Computed values

## Nb5Si3B in P63/mcm, No. 193
DFT (r2SCAN) results
ρ(300 K) for 8 nm × 8 nm wire (r2SCAN, SOC-corrected where applicable): 51.2 μΩ·cm
Drude relaxation time at 300 K: 9.7 fs
r2SCAN Ziman electron-phonon resistivity at 77 K, SOC-corrected where applicable: 4.22 μΩ·cm
Drude plasma frequency calculated with r2SCAN: 3.56 eV
relative increase in electron-phonon resistivity with temperature at 300 K in r²SCAN (spin-orbit correction included, if any): 0.401 % per K
ratio of worst-direction to best-direction resistivity in r2SCAN, after any SOC correction: 1.23

## YZr3Ir2 in Fd-3m, (111) surface
DFT (r2SCAN) results
surface energy per unit area: 1.41 J/m²

## ScZrGe4 in Pmmn
DFT (r2SCAN) results
net magnetic moment μ: 0.00 μB per atom

## CuCd2F5 in Cmcm, No. 63
r2SCAN0 results
ΔHf: -2.10 eV per atom

## GdGa3(BO3)4 in R32, (11-23) surface
DFT (r2SCAN) results
surface energy per unit area: 1.16 J/m²

## NbSbO5 in Cc
DFT (r2SCAN) results
optical dielectric constant calculated with r2SCAN: 4.10

## Sb3AsTe6 in R3m
r2SCAN+D4 with independent particles and HSE06's gap, at long wavelengths results
independent-particle birefringence Δn in the long-wavelength limit: 0.728
static refractive index in the independent-particle approximation: 6.41

## ZrRuSi in P-62m, No. 189
DFT (r2SCAN) results
crystallographic density Dx: 7.69 g/cc
decomposition energy (negative if stable): 10 meV per atom
cohesive energy: 6.54 eV per atom
D(EF): 0.43 per eV per atom

## ZnIn2GeP4 in I-42m, No. 121
r2SCAN+rVV10 results
G: 41 GPa
tensile modulus: 105 GPa

## zircon-type ScPO4 in I41/amd
r2SCAN with the gap of HSE06, with independent particles results
k_film(193 nm): 0.00
n (film, λ = 193 nm): 2.18

## pyrite-type CdSe2
G0W0 with spin-orbit coupling results
calculated Eg: 1.61 eV

## Tb5AsSe5 in C2/m, No. 12
isotropic Eliashberg theory in r2SCAN results
Tc (iso. Eliashberg, r2SCAN, incl. any SOC correction): 0.0 K